Within r2SCAN, Mn<sub>2</sub>Rh<sub>2</sub>Al (I4/mmm) is found to have a magnetization M of 0.0 μB per atom.

Ba<sub>2</sub>MnO<sub>3</sub> (C2/c) was studied in r2SCAN, where its magnetization M equals 0.0 μB per atom.